At the PBE0-D3(BJ) on r²SCAN+rVV10 geometries level, the reaction Zn-O + HF → Zn-F + H-O of one molecule with one Zn-O bond in amorphous phase of InGaZnO₄ (on average for 3 bonds taken as representative) (remark: the same calculation in r2SCAN+rVV10 missed its lab check on reaction energies; a learned potential made the glass; the search is unsure in glasses with a metal; many such bonds gave no path; at some sites the attacked bond doesn't fully break; at some sites it includes a lasting rearrangement of the glass) shows a product-state energy with the free molecule plus empty glass as the zero of energy (negative = more stable) of 0.02 eV.
At the PBEsol ΔSCF on r²SCAN+rVV10 geometries level, a surface Ni atom (bonded to 6 Al and 4 Ni, and to Hf of the adsorbate; 0.2 Å below the adsorbate-free surface's top heavy atom) beside intact adsorbed HfCl4 on clean NiAl(110) slab (surface coverage 1.08 nm⁻²) (remark: its lab check passed, but had no case like this) shows an E_B(Ni 2p3/2) (E_F = 0, calibrated to one experimental line) of 853.44 eV and a binding energy offset of the nickel 2p3/2 photoemission peak from the substrate's own peak of 0.57 eV.
According to r²SCAN on r²SCAN+rVV10 geometries, a C atom (bonded to H and 2 C, and to Ru and Al of the surface; one of 2 alike) of intact adsorbed (benzene)(1,3-cyclohexadiene)ruthenium on clean RuAl(110) slab (surface coverage 1.00 nm⁻²) (remark: partly dissociated, with a bond stretched by over 18%; at best metastable, as a reacted form is lower) has a Bader effective charge of carbon in the ground state of -0.26 e, a Bader charge of C with the core hole (hole charge included) of -1.27 e and an extra electrons in the adsorbate's Bader volumes with the core hole relative to the ground state (overestimate of charge transfer) of 0.82.
According to r²SCAN, tin-site calcium in cassiterite (tin dioxide) has a Bader charge on Ca for defect charge state q = 0 of 1.57 e and a Bader charge on Ca for defect charge state q = -2 of 1.58 e.